Simulation summary

We ran PBEsol on the (11-20) surface of AuAg6 (R-3) (3.8 Å film) and found that its D(E) averaged from about 0.2 eV below to about 0.2 eV above E_F is 0.306 states/eV per atom.
We ran PET-MAD-S 1.6 (machine-learned potential) on VTaSb2O10 (Cm, #8) and found that its average volume per atom is 13.2 Å^3/atom.
When the (001) surface plane of SnGe2O6 (C2/c, #15) (8.0 Å film) is calculated with HSE06, the ionisation energy is 8.26 eV.
We ran r2SCAN on an Y atom occupying a La lattice site in LaRbS2 (R-3m, #166) (1 in 7) and found that its lattice parameter a is 4.282 Å, its c-axis lattice parameter is 22.98 Å, its average bond length at the dopant site (6 nearest neighbors) is 2.805 Å and its ΔV/V (per-atom volumes) is -1.593 %.